Calculated properties

Crystal	Space group	Case	Theory	Result
CsInBiH	P3m1	+2% biaxial strain in the (0001) plane	BLYP	V/N 39.0 Å³/atom
C₂₆H₂₈N₄O₂	P2₁/c	at 1 GPa	HSE06+D3(BJ)	calculated minimum vertical band gap 2.792 eV
NpP₂	P4/nmm	-	DFT-HSE06	DOS within ~0.2 eV of EF 0.335 states/eV per atom; spin polarization ratio near the Fermi energy 40.20 %; highest spin magnetic moment among all atomic sites 2.852 μ_B
Au₅Li	P2/m	-	DFT-PBEsol	DOS within ~0.2 eV of EF 0.254 states/eV per atom
Al₂GaN₃	Amm2	-	DFT-r2SCAN	directionally averaged hole effective mass (harmonic mean) 0.513 m_e
ordered Cd₀.₃₇₅Hg₀.₁₂₅Zn₀.₅Se	R3m	at 1.5 GPa	DFT-r2SCAN	V/N 25.2 Å³/atom
MgCu₂Cl₄	Aem2	at 0.5 GPa	DFT-PBEsol	calculated minimum vertical band gap 1.218 eV
C₂N₄O₄S₃	C2/c	-2% equibiaxial strain in (001)	r2SCAN+rVV10	directionally averaged hole effective mass (harmonic mean) 2.863 m_e; strain energy 1.176 meV per atom; mean in-plane normal stress in the tension-positive convention -0.697 GPa
PdNi₃PtZr	Cm	Cm atomic arrangement with 42% mixed pairs	PET-OMat-S (machine-learned potential)	bulk modulus 189 GPa
Fe₃CoTa₄	P4/mmm	-	r2SCAN+rVV10	enthalpy of formation -0.09 eV atom⁻¹
ordered Cd₀.₅Zn₀.₅Se₀.₈₇₅Te₀.₁₂₅	P3m1	sheared by +4.5% between the [11-20] and [0001] axes	Stillinger-Weber (force field)	strain energy 3.735 meV per atom; stress in shear 1.056 GPa
VCdF₆	Fm-3m	alternating spin-up and spin-down (111) planes	DFT-r2SCAN	highest spin magnetic moment among all atomic sites 0.978 μ_B